DFT results

r2SCAN, harmonic predicts that Ca7Cu16MnS16 (calcium copper manganese sulfide) (P-3m1) (element: Mn) has a r2SCAN rms vibrational amplitude of Mn per Cartesian direction at 298 K of 0.151 angstrom.